Simulation summary

Within HSE06 on r2SCAN geometries, an In atom (neighbours O at 2.04, 2.13, 2.13, 2.17 and 2.17 Å; nearest metal Zn at 3.01 Å; 4.26 Å from the defect) at an O vacancy with one H 2.6 Å away (charge 0; as H on metal; the missing O was bonded to 1 Ga and 3 Zn; the metals nearest to the vacant site are Ga at 2.0 Å, Zn at 2.3 Å, Zn at 2.6 Å, Zn at 2.8 Å and Zn at 3.3 Å) in amorphous InGaZnO4 of low density (5.53 g/cm³) (remark: not checked against measurements; a learned potential made the glass; the structure isn't a minimum in HSE06; it may ionize in a larger cell; this method's Ga and In couplings were 30 to 70% too small in two measured radicals; the isotropic part lacks core polarization; this form is never the stable one in HSE06) is found to have an isotropic ¹¹⁵In hyperfine coupling of 281 MHz, a principal ¹¹⁵In hyperfine value (smallest in size) of 278 MHz, a principal ¹¹⁵In hyperfine value (middle in size) of 279 MHz and a principal ¹¹⁵In hyperfine value (largest in size) of 287 MHz.